First-principles data

Nb₂BS (space group P6₃/mmc, hexagonal) / r2SCAN / reflectance (450 nm): 43 % / reflectance (550 nm): 42 % / reflectance (633 nm): 46 % / reflectance (650 nm): 47 %
Ag₃PtY₄ (space group Pmm2, orthorhombic) / r2SCAN / reflectance (450 nm): 44 % / reflectance (550 nm): 51 % / reflectance (633 nm): 63 % / reflectance (650 nm): 65 %
AgNi₄La₂Ge₃ (space group P4̄m2, tetragonal) / r2SCAN / reflectance (450 nm): 43 % / reflectance (550 nm): 52 % / reflectance (633 nm): 56 % / reflectance (650 nm): 55 %
SnPd₃Sr₄ (space group Pmm2, orthorhombic) / r2SCAN / reflectance (450 nm): 41 % / reflectance (550 nm): 45 % / reflectance (633 nm): 44 % / reflectance (650 nm): 44 %